First-principles data

DFT (r2SCAN) run on Co8RhS8 (Fm-3m) (remark: The state that began with all its spins parallel has lost its moments, and lies 2.2 meV per spin above this order in r2SCAN, which is far less than parallel spins do in the model. So its spins don't follow the model, and none of these values can be relied on) finished: mean spins with what they induce (Co) = 0.37 μB
DFT (r2SCAN) run on AuVTi2N (P4/mmm) (remark: With all its spins parallel, the crystal lies 97 meV per spin above this order in r2SCAN, which is far more than in the model. So its spins don't follow the model, and none of these values can be relied on) finished: mean spins with what they induce (V) = 3.14 μB
DFT (r2SCAN) run on Cr8Co3NiS16 (R3m) finished: mean spins with what they induce (Ni) = 1.72 μB
DFT (r2SCAN) run on Sr2GaTiS5 (Cmc21) finished: mean spins with what they induce (Ti) = 1 μB
DFT (r2SCAN) run on PtRhRuNi (I-4m2) (remark: The state that began with all its spins parallel has lost its moments, and lies 4.9 meV per spin above this order in r2SCAN, which is far less than parallel spins do in the model. So its spins don't follow the model, and none of these values can be relied on) finished: mean spins with what they induce (Ni) = 0.68 μB
DFT (r2SCAN) run on Pd5Ir (Cmmm) finished: mean spins with what they induce (Ir) = 0.76 μB
DFT (r2SCAN) run on Ti2V3Cr (R-3m) finished: mean spins with what they induce (V) = 0.59 μB, mean spins with what they induce (Cr) = 1.33 μB
DFT (r2SCAN) run on SrCaAl (Pnma) finished: mean spins with what they induce (Al) = 0.34 μB
DFT (r2SCAN) run on ScFe2C2 (Fddd) finished: mean spins with what they induce (Fe) = 0.27 μB
DFT (r2SCAN) run on Cu3FeSc4 (P4/mmm) finished: mean spins with what they induce (Fe) = 1.16 μB
DFT (r2SCAN) run on RhO (P42/mmc) finished: mean spins with what they induce (Rh) = 0.20 μB
DFT (r2SCAN) run on TiCr2Mn (F-43m) finished: mean spins with what they induce (Mn) = 1.26 μB